DFT results

Q: What does r²SCAN give for Cu2ZnSnSe4 (space group Fmm2)?
A: The lattice parameter a is 8.051 Å, the lattice constant b is 8.053 Å, the c-axis length is 11.42 Å, the density is 5.628 g/cc, the mean NN distance is 2.439 Å and the average bond length from Sn to its 4 closest atoms is 2.586 Å.
As measured, Cu2ZnSnSe4 (I-4) has a density of 5.643 g/cm³ (calculated from measured lattice parameters).

Task: estimate the PBEsol result for a neutral Sn antisite on the Ge site in La2Cu2GeSn (space group P-6m2) (24 atoms per supercell, pure elements as reference).
Answer: formation enthalpy 0.2 eV

Task: estimate the PBEsol result for RbK3Sn2I12 (space group P1).
Answer: theoretical bandgap 0.8 eV

Q: What does HSE06 give for Ga3BP4 (space group Amm2)?
A: The theoretical widest gap in the density of states around EF is 1.589 eV and the theoretical energy gap between occupied and unoccupied states is 1.589 eV.

Task: estimate the HISS result for the ZrNbNO3(100) surface (space group P2_1) (slab thickness = 14.9 Å).
Answer: electron affinity 3.9 eV

Task: estimate the PBEsol result for the (001) surface of FeAs4 (space group C2/m) (9.3 Å film).
Answer: vacuum work function 4.8 eV

Task: estimate the BEEF-vdW result for the Zr3C2O(010) surface (space group C2/m) (slab thickness = 4.9 Å) (remark: doubtful: it includes the strain energy of another functional's geometry).
Answer: surface energy per unit area 2.4 J/m^2

Task: estimate the r²SCAN result for Cd3HgS2Te2 (space group P3m1).
Answer: enthalpy of formation -0.5 eV/atom

Q: What does PBE0 give for Rb2I2Cl11F (space group Cm) (two widely spaced dopants) (remark: doubtful: it includes the strain energy of another functional's geometry)?
A: The energy of the pair relative to the two isolated defects is -0.090 eV.

Task: estimate the HSE06 result for Fe replacing Zn in zinc molybdate (ZnMoO4) (space group P2/c) (site fraction 1/4).
Answer: lattice parameter a 4.702 Å, lattice constant b 5.765 Å, c-axis length 4.868 Å, average of the 6 shortest interatomic distances from the doping site 2.124 Å and change in average atomic volume 0.037 %

Task: estimate the r²SCAN result for Ti replacing Ta (site 3 of 3) in ordered Ta0.75Nb0.25C (space group R-3m) (16.7% Ti substitution).
Answer: density of states within about 0.4 eV of the Fermi energy 0.305 states/eV per atom

Q: What does PBEsol give for the Ir3Zn(100) surface (space group I4/mmm) (slab thickness = 7.6 Å)?
A: The surface energy per unit area is 2.8 J/m^2.

Q: What does PBEsol give for the Pd3CuGa2(110) surface (space group P4/mmm) (slab thickness = 8.8 Å)?
A: The density of states within about 0.2 eV of the Fermi energy is 0.389 states/eV per atom.

Q: What does r²SCAN give for an isolated sheet of ZrSeTe (space group P6_3mc) (2 monolayers)?
A: The electron affinity is 4.9 eV.

Q: What does HSE06 give for H substituting for O in tetragonal LaVO4 (space group I41/amd) (3.12% H)?
A: The lattice parameter a is 7.460 Å, the c-axis length is 6.534 Å, the avg. dopant–NN distance is 1.722 Å and the change in average atomic volume is 0.220 %.

Task: estimate the SevenNet-0 (machine-learned potential) result for Ga5Al3N7P (space group P3m1).
Answer: elastic modulus C44 57.61 GPa, Poisson's ratio (Hill) 0.307 and empirical-model Hv 10.40 GPa

Q: What does r²SCAN give for a neutral Cd vacancy defect (site 1 of 2) in Mg2Cd2S3Te (space group R3m) (calculated in a cell of 32 atoms) (remark: doubtful)?
A: The M_tot per cell is 0.301 μB and the highest spin moment of any atom is 0.144 μB.

Task: estimate the HSE06 result for an isolated sheet of ordered PtS0.5Se1.5.
Answer: VBM depth below vacuum 6.3 eV

Q: What does PBEsol give for a neutral N vacancy defect (next to 1 In, 3 Sc and 2 Y) in Y2Sc3InN6 (space group P2/m) (calculated in a cell of 24 atoms)?
A: The theoretical widest gap in the density of states around EF is 0.256 eV and the theoretical energy gap between occupied and unoccupied states is 0.000 eV.

Q: What does r²SCAN give for copper germanium sulfide (Cu2GeS3) (space group Cm)?
A: The mean atomic volume is 18 Å3/atom.

Task: estimate the r²SCAN result for an isolated sheet of ScTeI.
Answer: electron affinity 4.4 eV

Task: estimate the HSE06 result for the (010) surface of HfSiC2 (space group Pmc21) (18.6 Å film).
Answer: theoretical min. direct gap 1.065 eV

Task: estimate the PBEsol result for Ti3Pd2PtIn3 (space group P-62m).
Answer: enthalpy of formation -0.5 eV/atom

Q: What does HSE06 give for As replacing Se (next to 1 Ca, 4 Mg and 1 Mn) in CaMg2MnSe4 (space group Fmmm) (site fraction 1/16)?
A: The theoretical widest gap in the density of states around EF is 0.992 eV, the theoretical energy gap between occupied and unoccupied states is 0.657 eV, the M_tot per cell is 1 μB and the highest spin moment of any atom is 4.563 μB.

Q: What does rMS-RPBEl give for Ca5YAg3 (space group Amm2)?
A: The density of states within about 0.4 eV of the Fermi energy is 0.831 states/eV per atom.

Task: estimate the PBEsol result for P replacing O (site 2 of 2) in CaNi4O8 (space group R-3m) (12.5% P substitution).
Answer: density of states within about 0.4 eV of the Fermi energy 0.445 states/eV per atom, spin polarisation near the Fermi level 38.67 % and M_tot per cell 0.980 μB

Q: What does r²SCAN give for Si replacing N in Sc3NO3 (space group P2_1/m) (site fraction 1/4)?
A: The M_tot per cell is 1 μB and the highest spin moment of any atom is 0.303 μB.

Q: What does PBEsol+SOC give for ZrFe4Si2 (space group P4_2/mnm)?
A: The net spin moment is 0.4 Bohr magnetons per atom.

Q: What does SCAN+rVV10 give for an isolated sheet of ScSb5Se6Te3 (remark: doubtful)?
A: The electron affinity is 4.0 eV.

Task: estimate the optB88-vdW result for a neutral Sr vacancy defect (site 1 of 2) in Sr3TaGa2O9 (space group P-3m1) (30 atoms per supercell, pure elements as reference) (remark: doubtful: it includes the strain energy of another functional's geometry).
Answer: formation enthalpy 9.5 eV

Task: estimate the PBEsol result for a thin film exposing the (311) face of ytterbium trialuminide (YbAl3) (thickness ~8 Å, In replacing the outermost Al atoms).
Answer: vacuum work function 3.6 eV

Task: estimate the vdW-DF2 result for a neutral Ag antisite on the Ga site in Sc2AgGa (space group P4/mmm) (calculated in a cell of 32 atoms).
Answer: density of states within about 0.4 eV of the Fermi energy 0.904 states/eV per atom